Simulation summary

MACE-MPA-0 (machine-learned potential) run on Cd2HgZn3S6 [Pm, no. 6] finished: bulk modulus K = 57 GPa
GFN1-xTB (tight binding) run on SiC [P42/mnm] finished: bulk modulus K = 194 GPa [experiment: SiC (phase not stated): bulk modulus 220 GPa (approximate)]
MACE-MPA-0 (machine-learned potential) run on Co3NiCu3 [R3m, no. 160] finished: bulk modulus K = 170 GPa
DFT-r2SCAN run on SnSi3Se8 [C2] finished: bulk modulus K = 21 GPa
PET-OMat-S (machine-learned potential) run on La3Fe2N3P2 [I4/mmm] finished: bulk modulus K = 147 GPa
SevenNet-0 (machine-learned potential) run on Zr3Ni4As2Sb2 [I-42m, no. 121] finished: bulk modulus K = 117 GPa
PET-OMat-S (machine-learned potential) run on RbK2I3 [Immm] finished: bulk modulus K = 10 GPa
MACE-MPA-0 (machine-learned potential) run on Na2ThAs2 [P-3m1] finished: bulk modulus K = 47 GPa
DFT-PBEsol run on Y2IrSi [Amm2, no. 38] finished: bulk modulus K = 102 GPa
PET-OMat-S (machine-learned potential) run on K2CdGeS4 [I-42m, no. 121] finished: bulk modulus K = 24 GPa
DFT-PBEsol run on Pt3Ag2 [I4/mmm, no. 139] finished: bulk modulus K = 199 GPa
PET-OMat-S (machine-learned potential) run on Ga4AlP3Sb2 [Cm, no. 8] finished: bulk modulus K = 60 GPa
DFT-PBEsol run on Mg3Au2Zn4 [C2/m, no. 12] finished: bulk modulus K = 68 GPa
DFT-PBEsol run on Rb2TeO2F4 [C2/m, no. 12] finished: bulk modulus K = 23 GPa
DFT-PBEsol run on Ca3Sn5 [Cmcm, no. 63] finished: bulk modulus K = 41 GPa
PET-OMAD-S (machine-learned potential) run on LaPdGe2Si [I4mm, no. 107] finished: bulk modulus K = 98 GPa
PET-OMat-S (machine-learned potential) run on CoNi2 [P-3m1, no. 164] finished: bulk modulus K = 194 GPa
DFT-PBEsol run on Ca2Pd3Pt3Al4 [Cmmm, no. 65] finished: bulk modulus K = 132 GPa
EAM (force field) run on Zr8Au [I4/mmm, no. 139] finished: bulk modulus K = 95 GPa
PET-OMat-S (machine-learned potential) run on Ga3PAs2 [Pm, no. 6] finished: bulk modulus K = 64 GPa
DFT-PBEsol run on Rb2MgCl2I2 [I4/mmm, no. 139] finished: bulk modulus K = 18 GPa
PET-OMat-S (machine-learned potential) run on Mn2Pd3AgAu5 [Cm, no. 8] finished: bulk modulus K = 128 GPa
DFT-PBEsol run on La8Bi2AsP3Te2 [C2/m, no. 12] finished: bulk modulus K = 67 GPa
PET-MAD-S 1.6 (machine-learned potential) run on CaPb2 [Pnma, no. 62] finished: bulk modulus K = 35 GPa
DFT-PBEsol run on Ca2TeCl2 [P-3m1] finished: bulk modulus K = 38 GPa
SevenNet-l3i5 (machine-learned potential) run on V2Co5Ni [I4/mmm, no. 139] finished: bulk modulus K = 232 GPa
optPBE-vdW run on 3R-CuInO2 finished: bulk modulus K = 119 GPa
PET-OMat-S (machine-learned potential) run on Co5Cu3Al2 [Pm] finished: bulk modulus K = 151 GPa
MACE-MPA-0 (machine-learned potential) run on Zr2Zn3 [P4/mbm, no. 127] (remark: doubtful: the cell is unstable against strain in DFT) finished: bulk modulus K = 94 GPa
MACE-MPA-0 (machine-learned potential) run on V5InBC [Imm2, no. 44] finished: bulk modulus K = 173 GPa
r2SCAN+D3(BJ) run on HfZrCl4Br4 [P2, no. 3] finished: bulk modulus K = 12 GPa
MACE-MPA-0 (machine-learned potential) run on Sc4CuAg5 [Cmmm, no. 65] finished: bulk modulus K = 83 GPa